Computed values

[r2SCAN-D4//ωB97X-D3(BJ)] pre-reaction complex for the gas-phase abstraction reaction RhH(CO)₄ + Cl → Rh(CO)₄ + HCl, doublet (remark: not checked against measurements): enthalpy minus the summed enthalpies of the isolated reactants, all at 298 K = -101.5 kJ/mol
[r2SCAN+rVV10] ZB AlN containing 8.33% iron (cation basis), stress-free, one quasi-random Al44Fe4N48 cell: V per cation = 20.99 Å3, N↑ − N↓ spin moment per cell, starting from parallel spins = 20 Bohr magnetons
[r2SCAN+rVV10 with HSE06 band edges] wurtzite CdSe (space group P63mc), interstitial Ar (remark: a lower state may be missing): only thermodynamically stable charge state = 0.00 e
[harmonic transition-state theory on optB88-vdW//rev-vdW-DF2] reaction Ta(HN(CH3)2)(N(CH3)2)4N* → Ta(N(CH3)2)4N* + HN(CH3)2* on N-terminated ε-TaN(10-11) (remark: the same calculation in rev-vdW-DF2 missed its lab check on barriers): log10 of the forward rate constant in s⁻¹ at 200 °C = 10.1, log10 of the forward rate constant in s⁻¹ at 300 °C = 10.6, log10 of the forward rate constant in s⁻¹ at 400 °C = 10.9